Simulation summary

1. vacancy-containing HfO2, antipolar o-phase (Pbca), 3.12% of O lattice sites unoccupied without compensation, Hf32O62 supercell, zero stress: r²SCAN+rVV10 Q_Bader(Hf), mean 2.65 e, Q_Bader(O), mean -1.37 e